Calculated properties

HSE06 run on ZnCuIrSr (11-20) surface (space group R3m, No. 160), 10.7 Å slab finished: calculated band gap = 0.00 eV
HSE06 run on RuNaF6 (space group C2, No. 5) finished: calculated band gap = 3.66 eV
N12 run on Bi2In3Sr2 (110) surface (space group C2/m, No. 12), 9.5 Å slab finished: calculated band gap = 0.00 eV
HSE06 run on VW3 (space group Fm-3m), (110) surface, 6.6 Å film finished: calculated band gap = 0.00 eV
HSE06 run on Al3Cr, (0001) thin film, ca. 9 Å thick, outermost aluminum exchanged for gallium finished: calculated band gap = 0.00 eV
LDA (VWN) run on Cu4NiPt4, (001) thin film, thickness ≈ 7 Å, indices referred to the ordered cell, Au substituted for the outermost Cu finished: calculated band gap = 0.00 eV
LDA (VWN) run on Ta2BSe2 (space group R-3m, No. 166), 2D slab, 1 monolayer finished: calculated band gap = 0.00 eV
HSEsol run on NbZnF6 (11-20) surface (space group P312, No. 149), 12.5 Å slab finished: calculated band gap = 0.00 eV
PBEsol run on PrNaS2 (11-20) surface (space group R-3m, No. 166), 4.1 Å slab (remark: doubtful: the gap is so narrow that the bands may be crossed or inverted) finished: calculated band gap = 0.07 eV
HISS run on Sn2AlNb5 (space group I4/mcm, No. 140) finished: calculated band gap = 0.00 eV
HISS run on Zr2Ti3Ge4 (space group P21/c), (100) surface, 13.0 Å film finished: calculated band gap = 0.00 eV
r²SCAN run on CrB-type GaSc (100) surface, 15.8 Å slab finished: calculated band gap = 0.00 eV